formula, system, method, remark, result
bare (100)-oriented copper surface, "ordered monolayer of the phosphonic acid C4H11O3P (R-PO(OH)2 → RPO3H* + ½ H2, R = butyl)", r²SCAN+rVV10 on rev-vdW-DF2 geometries, "this kind of calculation missed its lab check; at one density or more, a proton has passed between the heads, so the equation gives their average form", "most stable coverage by energy per molecule (among 3.94, 4.51 and 5.26) 4.51 molecules/nm²"
reaction Ta((CH3)3CN)(N(CH3)2)3(NH)* + H* → Ta((CH3)3CN)(N(CH3)2)2(NH)* + HN(CH3)2* on N-terminated ε-TaN(10-11), -, harmonic transition-state theory on rev-vdW-DF2, this method missed its lab check on barriers; a much lower path may exist, "log10 of the forward rate constant in s⁻¹ at 200 °C, per site at unit coverages -13.3; log10 of the forward rate constant in s⁻¹ at 300 °C, per site at unit coverages -8.6; log10 of the forward rate constant in s⁻¹ at 400 °C, per site at unit coverages -5.3; log10 of the site-normalized backward rate constant in s⁻¹ at unit coverages, 300 °C -13.9"